First-principles data

the 180° DW on (11$\bar{2}$0) in wurtzite-type Al$_{0.500}$Mg$_{0.250}$Hf$_{0.250}$N ((11-20) armchair IDB, one 240-site random-alloy cell) was studied in r2SCAN on r2SCAN+rVV10 geometries (remark: not checked against measurements), where its domain wall energy density equals 204 mJ/m² and its mean E$_{b}$ for domain wall motion by one step, wall kept flat equals 110 mJ/m².